First-principles data

monoclinic ZrO2 in P21/c, Si on Zr's site next to Ta on Zr's site, in its lowest form at each charge; HSE06 hybrid DFT (remark: its two charges lie on unlike sites or axes; not checked against measurements); transition level above the valence band top at a hydrostatic volume change of -1.5% (+1/-1) 4.842 eV; transition level above the valence band top at a hydrostatic volume change of +1.5% (+1/-1) 4.688 eV; transition level above the valence band top at -2% biaxial strain in the (001) plane (+1/-1) 4.910 eV; transition level above the valence band top at +2% biaxial strain in the (001) plane (+1/-1) 4.656 eV; transition level above the valence band top at -1% strain under uniaxial stress along [100] (+1/-1) 4.819 eV; transition level above the valence band top at +1% strain under uniaxial stress along [100] (+1/-1) 4.695 eV
an antiparallel bilayer of CdCl2 on SnSe2 in AbC CbA stacking, sites lettered from the bottom, anions in capitals, strained to a common lattice; rev-vdW-DF2 (remark: not checked against measurements); electrostatic potential step (vacuum above minus below) 42.7 mV
indium gallium zinc oxide in P2/m, substitutional W impurity at the Ga site (W_Ga), Ga and Zn ordered in rows, charge +1, spin 1, about Cs symmetry, nucleus: Zn with 4 O at 1.95 to 2.03 Å, 3.24 Å from the atom with the most spin, mean of 2 alike; DD-PBE0 on HSE06 geometries (remark: the isotropic part lacks core polarization); isotropic ⁶⁷Zn hyperfine coupling a 6.82 MHz; axial ⁶⁷Zn hyperfine coupling b (A∥ = a + 2b) 0.18 MHz
the reaction Ni(CO)4* → Ni(CO)3* + CO* on Si-terminated NiSi2(111) precovered with 2.6 N(CH3)2 per nm², 1.15 nm² cell; rev-vdW-DF2 (remark: this method missed its lab check on clean surfaces' barriers; it binds differently on the clean surface); energy of the transition state less that on the clean surface, both relative to the gas 0.34 eV
pentatitanium trisilicide in P6_3/mcm, V_Ti–S complex, lowest of the inequivalent Ti sites, S coordinated by 5 Ti, vacancy formation included, S from H2S releasing H2, removed Ti referenced to the pure element; r2SCAN meta-GGA (remark: not checked against measurements; a site further from the vacancy may bind it more); solution energy (without zero-point energy) 0.47 eV; solution energy (with zero-point energy) 0.40 eV
peroxyacetic acid/HF oxidation of the Si-Si bond in the silicon cluster model SiH(SiH3)F-SiH3, in water, +3 explicit H2O, [preassociated etchant] = 1 M, stepwise oxidation; LC-ωPBE-D3(BJ)/SMD//B3LYP-D4 (remark: this method missed its lab check; the change with temperature is unreliable); log10 of the Eyring rate per bond in s⁻¹ (80 °C, 1 mol/L of preassociated etchant) -2.9
SiH(CH3)3 adsorbed on Ir(111) with an Si precoverage of 7.8 nm⁻², lateral cell area: 1.03 nm²; r²SCAN+rVV10//rev-vdW-DF2 (remark: the same calculation in rev-vdW-DF2 missed its lab check on clean surfaces); adsorption energy (negative if bound) -0.43 eV
pristine Rh(111) slab, band of the symmetric Ti-Cl stretch of Cl bonded to Rh and Ti (mixed with the Rh-Cl stretch of Cl bonded to Rh and Ti; one mode per cell) at the reacting site after the step TiCl4 → TiCl3* + Cl*, A_cell = 1.0 nm²; r²SCAN+rVV10 (remark: the product may have lower forms); mean length of the stretching bonds 2.321 Å; Cartesian force constant between the bond's two atoms (along the bond) 7.4 eV/Å²; share of the named motion in the band 67 %
amorphous HfO2 film on a monolayer of WSe2, added F atom (bonded to 1 Hf at 1.94 Å; 0.1 Å into the monolayer WSe2 from the interface) at a Se vacancy with added 2 F (charge 0; 1.3 Å into the monolayer WSe2 from the interface) in a stack; HSE06 ΔSCF on HSE06+D3(BJ) geometries (remark: atoms' shifts narrowly missed their lab check; one small model of the interface); core-level F 1s binding energy (from the valence band maximum of monolayer WSe2, calibrated to one measured line) 683.10 eV
Al8SbAs7 in F-43m, substitutional Mg impurity at the Al site (Mg_Al), ordered alloy, 16e site, 3 As + 1 Sb neighbours at a mean 2.49 Å, pure elements as reservoirs; rev-vdW-DF2 with HSE06 band edges (remark: not checked against measurements); formation energy with Fermi level in mid gap 0.57 eV; most stable charge with Fermi level in mid gap -1 e
Ni(dmap)2 adsorbed on Ni/Si-terminated NiSi(010) (axes b < a < c), dmap: 1-dimethylamino-2-propoxide; RPBE//rev-vdW-DF2 (remark: the same calculation in rev-vdW-DF2 missed its lab check; some starts fell apart, so it may be short-lived; may include a sideways shift of the top layer, which this method favours); adsorption energy (negative if bound) -1.58 eV; formation energy (against Ni(s), CH4(g), H2O(g), NH3(g) and H2(g)) 11.00 eV
SnF4 (001), reaction Sn(NMe2)2* + F* + HNMe2(g) → Sn(NMe2)3* + HF(g) at a top Sn atom (originally bonded to 6 F), A = 1.65 nm² per surface cell; HSE06-D3(BJ)//r²SCAN+rVV10 (remark: not checked against measurements; a state may be metastable); reaction energy of the ligand's uptake 0.95 eV
reactant adduct in the vapor-phase protolysis step RuO(OH)2F2 + H2O → RuO(OH)3F + HF, singlet state; ωB97X-D3(BJ); Ru-F distance (bond that the reaction breaks) 1.89 Å; Ru-F Mayer bond order (bond that the reaction breaks) 0.75; H-O distance (bond that the reaction breaks) 0.97 Å; H-O Mayer bond order (bond that the reaction breaks) 0.97; Ru-O distance (bond that the reaction forms) 3.77 Å; Ru-O Mayer bond order (bond that the reaction forms) 0.00
2H-tungsten(IV) sulfide, substitutional C impurity at the S site paired with a substitutional C impurity at the S site (C_S–C_S), 2H polytype, at the measured lattice, charge -2, D3h symmetry, local vibrational mode: the 5th highest of 5, mostly of atoms other than the defect's C and C, in a phonon gap; r2SCAN meta-GGA; share of the mode's kinetic energy (on a W 2.03 Å from the defect's C, the highest in share of 3 such) 0.27; share of the mode's kinetic energy (on a W 2.03 Å from the defect's C, the 2nd highest in share of 3 such) 0.26; share of the mode's kinetic energy (on a W 2.03 Å from the defect's C, the 3rd highest in share of 3 such) 0.25
elemental tantalum in P4_2/mnm, interstitial Pd (Pd_i) diffusion; r2SCAN meta-GGA (remark: not checked against measurements; activation energies built on it missed their lab check); migration barrier (in all three dimensions) 1.23 eV
Sc-doped antipolar orthorhombic Pbca HfO2 with 6.25% Sc on the cation sites and 1.56% charge-compensating O vacancies on the O sites, lattice-matched to the polar phase's (001) plane under -2% biaxial strain, own minimum-energy orientation, cation disorder from a single Hf30Sc2O63 SQS; DFT-LDA (remark: not checked against measurements); energy relative to the polar Pca21 film -47.3 meV per formula unit
amorphous In-Zn mixed oxide with a molar In-to-Zn ratio of 1:1, O atom (bonded to 1 In and 3 Zn; 3.15 Å from the defect) at an O vacancy (charge 0; the missing O was bonded to 1 In and 3 Zn; nearest metals In at 1.9 Å, Zn at 2.0 Å, Zn at 2.3 Å, Zn at 2.4 Å and In at 2.9 Å); r2SCAN meta-GGA (remark: such values missed their lab check; a learned potential made the glass; it may ionize in a larger cell); quadrupole coupling C_Q of ¹⁷O -1.68 MHz; field-gradient asymmetry η 0.69
amorphous In-Ga-Zn oxide (In:Ga:Zn = 1:2:1), O atom (bonded to 3 Ga; 3.58 Å from the defect) at an O vacancy (charge 0; the missing O was bonded to 1 In and 2 Zn; nearest metals Zn at 1.6 Å, In at 1.6 Å, Zn at 1.9 Å, Ga at 3.4 Å and Ga at 3.6 Å); LAK on r²SCAN geometries (remark: such values missed their lab check; a learned potential made the glass); quadrupole coupling C_Q of ¹⁷O 4.01 MHz
gaseous Ta(OEt)5, name: pentaethoxotantalum; binary-encounter-Bethe (BEB) theory on G0W0 levels//ωB97X-D3(BJ) (remark: not checked against measurements); total electron-impact ionization cross section at 10 eV 0.0363 Å²; total electron-impact ionization cross section at 12 eV 1.35 Å²; total electron-impact ionization cross section at 15 eV 5.26 Å²; total electron-impact ionization cross section at 20 eV 14.7 Å²; total electron-impact ionization cross section at 30 eV 28.7 Å²; total electron-impact ionization cross section at 50 eV 40.7 Å²
a 3-atom Mo cluster on bare hexagonal La2O3(0001), unreacted with the surface; DFT (PBEsol) (remark: the same calculation in r2SCAN+rVV10 missed its lab check); energy of the heaped or upright form less the flat-lying form 1.50 eV
wurtzite aluminium nitride, substitutional Hf impurity at the Al site paired with a substitutional Zn impurity at the Al site (Hf_Al–Zn_Al), charge -1, spin 1/2, about Cs symmetry, nucleus: Hf with 5 N at 2.04 to 2.90 Å, part of the defect and with the most spin; PBEsol on HSE06 geometries; net spin on the atom (in its Voronoi cell) 0.263 electrons
hydroxylated (101) face of α-cristobalite SiO2 with 4.9 OH nm⁻² present as single silanols, band of the bend of OH bonded to Si (mixed with the motion of the slab's own bonds; the lower in wavenumber of 2 such; one mode per cell) at the reacting site after the step O-HfCl3* + MeNH2 → O-HfCl2(NHMe)* + HCl (earlier: HfCl4 binds at O-H and loses Cl as HCl), A_cell = 1.6 nm²; DFT (PBEsol) (remark: such values missed their lab check in r2SCAN+rVV10; another conformer than in r2SCAN+rVV10; the product may have lower forms; less sure, as it couples to atoms that were held); harmonic wavenumber 866 cm-1
molybdenum monophosphide in P-6m2, vacancy-assisted Na migration, Mo-substitutional, in a pair with V_Mo, rich limits at Δμi = 0 or zero vacancy formation energy, whichever is reached first, without other compounds; RPBE on r²SCAN geometries (remark: the same calculation in r2SCAN missed its lab check; a structure wasn't relaxed in its final electronic state; diffusion in real samples may be far faster); activation energy of diffusion with equilibrium vacancies (Mo-rich) 5.58 eV; activation energy of diffusion with equilibrium vacancies (P-rich) 4.32 eV
wolfram in Im-3m, Al impurity on the (110) surface, substitutional Al on a step-edge W site of unreconstructed vicinal (5 4 -1), 11.6 Å wide terraces, one Al every 8.2 Å along the [1-11] step direction; DFT (PBEsol) (remark: converged only to about 0.04 eV); change in the work function from the clean surface's -0.02 eV